DFT results

With HSE06+D3(BJ), we obtain for monoclinic C₁₀F₄N₄S₄ (P2₁/c) a calculated Eg of 2.12 eV. Calculations on hexagonal MnNiGe (P6₃/mmc) (spins parallel) with LDA (VWN) yield a calculated Eg of 0.00 eV. With DFT-HSE06, we obtain for Ba2SnO2Se2 (P21/m) a calculated Eg of 2.56 eV. Calculations on tetragonal VCo₅Cu₂ (I4/mmm) with DFT-r2SCAN (remark: doubtful) yield a calculated Eg of 0.00 eV. Calculations on Pt5Ag4 (I4/mmm) with DFT-r2SCAN yield a calculated Eg of 0.00 eV. Calculations on half-Heusler TiNiGe (F-43m) (+1.6% uniaxial strain along [111]) with DFT-HSE06 yield a calculated Eg of 0.80 eV. Calculations on tetragonal Fe₃Pt₁₂Cu (P4/mmm) with PBEsol+SOC (remark: not the ground state) yield a calculated Eg of 0.00 eV. Calculations on tetragonal TaIr₃Al₂ (P4/mmm) (at 20 GPa) with TPSS yield a calculated Eg of 0.00 eV. With r2SCAN+SOC, we obtain for tetragonal Ti₄AuIn₃ (P4/mmm) a calculated Eg of 0.00 eV. With DFT-PBEsol, we obtain for triclinic SrCaMoO₅ (P1) a calculated Eg of 2.92 eV. Calculations on trigonal Ga₂InPAs₂ (P3m1) with vdW-DF2 yield a calculated Eg of 0.00 eV. Calculations on rhombohedral InGeTe₃ (R3̄) with HSE06+D3 yield a calculated Eg of 1.22 eV.